Computed values

Within LAK on r²SCAN geometries, an In atom (bonded to 5 O; 3.20 Å from the defect) at interstitial H (charge -1; as H on metal; nearest metals Ga at 1.6 Å, Zn at 2.0 Å, Ga at 2.6 Å, Zn at 3.1 Å and In at 3.2 Å) in amorphous InGaZnO4 with a low mass density of 5.53 g cm⁻³ (remark: such values missed their lab check, which had only other elements; a learned potential made the glass; usually not the lowest form at this charge) is found to have a C_Q(¹¹⁵In) of -212 MHz.